First-principles data

- CaFe₂Sb₂(PO₄)₆ [#148], (101̄4) face, outermost layer half a plane of O, subsurface 2 O and FeSb: r2SCAN+U γ_surf 1.06 J m-2
- Cd(H2PO3)2·H2O [P-1], (010) surface, ending in H over O, from the bulk band edges: r2SCAN+rVV10 electron affinity 2.38 eV
- AgBi₃O₂(PO₄)₂ [#1], hydrogen interstitial: r2SCAN with HSE06 band edges unpaired-spin count for q = +1 0.00, unpaired-spin count for q = 0 1, unpaired-spin count for q = -1 0.00
- MgBeSn₂P₄ [#82], (112) face, outermost layer P (out of 3 P), subsurface P: DFT (r2SCAN) vacuum work function 4.96 eV
- Y₂(CN₂)₃ [#12], hafnium on the yttrium site: hybrid DFT (HSE06) transition level ε(+1/0) measured from the VBM 3.46 eV, transition level ε(+1/0) measured down from the CBM 0.11 eV, transition level ε(0/−1) measured from the VBM 3.52 eV, transition level ε(0/−1) measured down from the CBM 0.05 eV
- Ni3CoSe8 [C2/m]: r2SCAN+rVV10 calculated electronic band gap of a single layer 0.00 eV
- orthoferrite YFeO₃: r2SCAN+U net magnetic moment μ 0.00 μB per atom
- HgSeTe (Te content 50%) [#154], random alloy: r2SCAN+rVV10 formation energy from the elements -0.19 eV per atom
- Zr6O11 [Pmm2], (011) surface, ending in O over O, 2 Zr, O, O, O, O, 2 Zr, O, O, O and O, from the bulk band edges: hybrid DFT (HSE06) valence band maximum below the vacuum level 3.17 eV
- HoMo₆Se₈ [#148]: DFT (r2SCAN) nearest-neighbour Mo–Se distance 2.52 Å, nearest-neighbour Ho–Se distance 2.79 Å
- CrSCl [#59]: r2SCAN+rVV10 area-normalized exfoliation energy 15.9 meV/Å², exfoliation energy 43 meV/atom, ionization potential of the 2D sheet 6.89 eV, electron affinity of the monolayer 5.68 eV
- CoAlSi [#11], (100) face, outermost layer Si, subsurface Al: DFT (r2SCAN) surface relaxation Δz of the outer Si atoms (relative to the slab center, outward positive) -0.09 Å